When F<sub>3</sub>NbO (I4, No. 79) is calculated with r2SCAN+rVV10, the mass density is 4.11 g/cm3, the energy above the convex hull of competing phases is 32 meV/atom and the cohesive energy is 5.71 eV/atom.
When F<sub>6</sub>Mn<sub>3</sub>O<sub>2</sub> (C2/m, No. 12) is calculated with r2SCAN+U, the mass density is 4.20 g/cm3 and the energy above the convex hull of competing phases is 53 meV/atom.
When GeMn<sub>2</sub>Ni<sub>2</sub>Sb (P-4m2, No. 115) is calculated with DFT (r2SCAN), the mass density is 7.41 g/cm3, the energy above the convex hull of competing phases is 54 meV/atom, the cohesive energy is 3.99 eV/atom and the density of states at the Fermi level is 0.41 per eV per atom.
When FeOBr (Pca21) is calculated with r2SCAN+U, the mass density is 3.66 g/cm3 and the energy above the convex hull of competing phases is 63 meV/atom.
When CoPPd (P4/nmm, No. 129) is calculated with DFT (r2SCAN), the mass density is 8.75 g/cm3, the energy above the convex hull of competing phases is -60 meV/atom, the cohesive energy is 4.62 eV/atom and the density of states at the Fermi level is 0.23 per eV per atom.
We ran r2SCAN+U on LiMnO<sub>2</sub> (Imma, No. 74) and found that its mass density is 4.42 g/cm3, its energy above the convex hull of competing phases is 63 meV/atom and its density of states at the Fermi level is 0.22 per eV per atom. Experiment gives LiMnO2 (orthorhombic, Pmmn) a density of 4.2 g/cm³.
We ran DFT (r2SCAN) on BiO<sub>6</sub>PZn<sub>2</sub> (Pnma, No. 62) and found that its mass density is 6.31 g/cm3, its energy above the convex hull of competing phases is 11 meV/atom and its cohesive energy is 4.46 eV/atom.
We ran DFT (r2SCAN) on GaO<sub>4</sub>Sb (I4<sub>1</sub>md, No. 109) and found that its mass density is 6.58 g/cm3, its energy above the convex hull of competing phases is -102 meV/atom and its cohesive energy is 4.59 eV/atom. In the lab, GaO4Sb (tetragonal, P42/mnm) shows a density of 6.57 g/cm³.
When Mn3NiZnAl (P3m1) is calculated with DFT (r2SCAN), the mass density is 6.38 g/cm3, the cohesive energy is 3.45 eV/atom and the density of states at the Fermi level is 0.242 per eV per atom.
When thortveitite-type In<sub>2</sub>O<sub>7</sub>Si<sub>2</sub> is calculated with DFT (r2SCAN), the mass density is 5.01 g/cm3, the energy above the convex hull of competing phases is -21 meV/atom and the cohesive energy is 5.60 eV/atom. Experimentally, In2O7Si2 (C2/m) has a density of 5112 kg/m³.
When ScTi3Fe8 (P3m1) is calculated with DFT (r2SCAN), the mass density is 6.43 g/cm3, the energy above the convex hull of competing phases is 11 meV/atom, the cohesive energy is 4.82 eV/atom and the density of states at the Fermi level is 0.45 per eV per atom.
When TiMn (Pm-3m) is calculated with DFT (r2SCAN), the mass density is 6.16 g/cm3, the energy above the convex hull of competing phases is -27 meV/atom, the cohesive energy is 4.08 eV/atom and the density of states at the Fermi level is 0.89 per eV per atom.
When F<sub>4</sub>MnNi (Pmc2<sub>1</sub>, No. 26) is calculated with r2SCAN+U, the mass density is 4.18 g/cm3.
When AuCs<sub>2</sub>Sn (I-42m, No. 121) is calculated with DFT (PBE), the mass density is 4.40 g/cm3, the energy above the convex hull of competing phases is 20 meV/atom and the cohesive energy is 2.22 eV/atom.
We ran DFT (PBE) on AuBa<sub>3</sub>I<sub>3</sub>O<sub>2</sub> (R32, No. 155) and found that its mass density is 5.29 g/cm3, its energy above the convex hull of competing phases is 49 meV/atom and its cohesive energy is 3.96 eV/atom.
When BaH<sub>2</sub>IN (Pnma, No. 62) is calculated with r2SCAN+rVV10, the mass density is 4.17 g/cm3, the energy above the convex hull of competing phases is -4 meV/atom and the cohesive energy is 3.70 eV/atom.
When Pt<sub>5</sub>Sc<sub>2</sub>Ta (P4/mmm, No. 123) is calculated with DFT (PBE), the mass density is 15.59 g/cm3, the cohesive energy is 6.43 eV/atom and the density of states at the Fermi level is 0.49 per eV per atom.
We ran DFT (PBE) on Hg (P63/mmc) and found that its mass density is 10.65 g/cm3, its energy above the convex hull of competing phases is -18 meV/atom and its cohesive energy is 0.19 eV/atom. As measured, Hg (hexagonal) has a density of 14.139 g/cm³ (234 K, solid at melting point). As measured, Hg (solid, R-3m) has a cohesive energy of 68 kJ/mol.
When KMoO<sub>6</sub>V (P2<sub>1</sub>, No. 4) is calculated with DFT (PBEsol), the mass density is 3.78 g/cm3.
We ran DFT (r2SCAN) on Fe<sub>2</sub>P<sub>2</sub>Pr (I4/mmm, No. 139) and found that its mass density is 6.33 g/cm3 and its density of states at the Fermi level is 0.384 per eV per atom.
When BaRu2Ge2 (I4/mmm) is calculated with DFT (r2SCAN), the mass density is 7.56 g/cm3, the energy above the convex hull of competing phases is 26 meV/atom, the cohesive energy is 4.99 eV/atom and the density of states at the Fermi level is 0.37 per eV per atom.
We ran DFT (r2SCAN) on B<sub>2</sub>NaNbO<sub>6</sub> (C2/c, No. 15) and found that its mass density is 4.13 g/cm3, its energy above the convex hull of competing phases is 95 meV/atom and its cohesive energy is 6.27 eV/atom.
We ran DFT (r2SCAN) on CsPaSe3 (Pm-3m) and found that its mass density is 5.93 g/cm3, its energy above the convex hull of competing phases is -43 meV/atom and its cohesive energy is 4.59 eV/atom.
We ran r2SCAN+rVV10 on SrPd2Cd2 (I4/mmm) and found that its mass density is 7.58 g/cm3, its cohesive energy is 3.11 eV/atom and its density of states at the Fermi level is 0.343 per eV per atom.